Simulation summary

hexagonal Y$_{2}$O$_{3}$ in P$\bar{3}$m1, No. 164, (11$\bar{2}$0) in-plane biaxial strain of +2% | PBE0@PBE | calculated min. direct gap 6.854 eV [measured: unstrained Y2O3 (cubic, Ia-3): band gap 5.6 eV]
Li$_{2}$VBiO$_{6}$ in R3, No. 146 | revPBE | calculated min. direct gap 1.252 eV
Sn$_{2}$SSe$_{3}$ in P2/m, No. 10, (001) in-plane biaxial strain of +3.6% | PBE+D3(BJ) (remark: doubtful: the gap is so narrow that the bands may be crossed or inverted) | calculated min. direct gap 0.117 eV
Sc$_{3}$GaN$_{4}$ in R$\bar{3}$m, No. 166, lattice fixed to that of Sc$_{3}$InN$_{4}$ | LAK | calculated min. direct gap 2.189 eV
AlTaO$_{4}$ in P$\bar{4}$m2, No. 115, under 1.5 GPa pressure | RPBE | calculated min. direct gap 3.214 eV
Rb2PdTe2 in Immm, +3% biaxial strain in the (001) plane | GGA-PBE | calculated min. direct gap 1.258 eV
Al$_{2}$Ga$_{2}$SiO$_{8}$ in C2/m, No. 12 | PBE0@PBE | calculated min. direct gap 6.107 eV
HfZrN$_{2}$F$_{2}$ in P$\bar{4}$m2, No. 115, +3% [110] uniaxial strain, lateral dimensions fixed | GGA-PBEsol | calculated min. direct gap 3.385 eV
RbCdCl$_{3}$ in P6$_{3}$mc, No. 186, lattice fixed to that of RbCdBr$_{3}$ | HSE06@PBE (remark: doubtful: the cells may differ in a second way, such as a distortion that only some of them made, so their differences needn't come from the stated change) | calculated min. direct gap 4.917 eV
ZrSn$_{3}$S$_{8}$ in R$\bar{3}$m, No. 166, (0001) in-plane biaxial strain of +1.5%, no out-of-plane cell relaxation | r2SCAN meta-GGA | calculated min. direct gap 1.147 eV
ZnO | PBE+D3(BJ) | calculated min. direct gap 0.749 eV [measured: band gap 3.3 eV (298 K)]
Cs$_{2}$SnI$_{6}$ in Fm$\bar{3}$m, No. 225, (110) in-plane biaxial strain of -0.5% | HSE06@PBE | calculated min. direct gap 0.934 eV